Computed values

Formula & System & Functional & Remark & Relative energy of the identically strained bulk counterpart (unstrained monoclinic P21/c bulk taken as zero) [meV per cation] \\
\hline
freestanding (100)-oriented antipolar Pbca HfO2 thin film with a thickness of 6 cation layers & indexed on a 10.0 × 5.2 × 5.0 Å cell, at +1.5% biaxial strain, bare & r2SCAN+rVV10 & not checked against measurements & 44.8 \\
unsupported (112) nanosheet comprising 8 cationic layers of t-Hf0.5Zr0.5O2 (P42/nmc) & indexed on a 3.6 × 3.6 × 5.2 Å cell, Hf and Zr in alternate planes, at +1.5% biaxial strain, bare & LDA on r2SCAN+rVV10 geometries & not checked against measurements & 113.6 \\
unsupported (110) nanosheet comprising 6 cationic layers of t-ZrO2 (P42/nmc) & indexed on a 3.6 × 3.6 × 5.2 Å cell, at -3% biaxial strain, bare & HSE06 on r2SCAN+rVV10 geometries & not checked against measurements & 173.6 \\